Calculated properties

With PBEsol, we obtain for Pr-doped m-Hf₀.₅Zr₀.₅O₂ (P21/c), 12.5 cat% Pr, with 3.12% compensating O vacancies (stress-free, Hf₁₄Zr₁₄Pr₄O₆₂ SQS supercell, one configuration) (remark: not checked against measurements) a mean optical permittivity of 5.02.
With r2SCAN+rVV10, we obtain for the reaction O-H* + Ta(NtBu)(NMe2)3 → O-Ta(NtBu)(NMe2)2* + HNMe2 (first ligand exchange) on α-cristobalite SiO₂(101) surface with 4.9 single silanol groups/nm² (simulation cell of area 1.63 nm²) a theoretical gap of the thin slab with its surface states (before the step) of 6.71 eV, a theoretical gap of the thin slab with its surface states (at the transition state) of 4.38 eV and a theoretical gap of the thin slab with its surface states (after the step, with any gaseous product gone) of 4.40 eV.
Calculations on substitutional Er in Ge (1×10²⁰ cm⁻³ defects in the +1 charge state, Er displaced from the lattice site on relaxation, without phonon–carrier scattering) with r2SCAN + T-matrix and Boltzmann transport (remark: this method missed its lab check on dopants that give free carriers; rough, as its electronic state depends on the k-points; sensitive to a small gap between the defect's levels; its structure depends on the supercell's size) yield a lattice thermal conductivity at 200 K of 30.4 W/(m K), a lattice thermal conductivity at 400 K of 19.3 W/(m K) and a lattice thermal conductivity at 600 K of 14.5 W/(m K).
With r2SCAN ΔSCF on r2SCAN+rVV10 geometries, we obtain for a C atom (bonded to 3 H and N; C-N 1.45 Å; one of 4 alike) of intact adsorbed HfCp(NMe2)3 on Ir(111)-(2×2) with 0.25 ML of O in fcc sites (coverage 0.98 × 10¹⁴ cm⁻²) (remark: not checked against measurements; the hole is probably overscreened in this small cell; a charge-transfer final state, so the main line may lie higher) a core-level C 1s binding-energy shift (relative to C bonded to 3 H and N in gaseous HfCp(NMe2)3, after adding the adsorbate-free surface's work function) of 0.33 eV.